{"formula": "diamond-cubic Ge", "sg": "Fd-3m", "case": "Bi on Ge's site next to C on Ge's site, at the measured lattice, charge +1, atom: Bi with 1 C at 2.39 Å and 3 Ge at 2.73 Å, part of the defect", "xc": "r2SCAN ΔSCF", "remark": "such values missed their lab check, which had only other elements; one k-point can split like atoms by about 0.3 eV; the frozen core may make Bi's shifts too large", "initial-state part of the Bi 4f shift (relative to Bi on Ge's site at charge +1) [eV]": 0.22}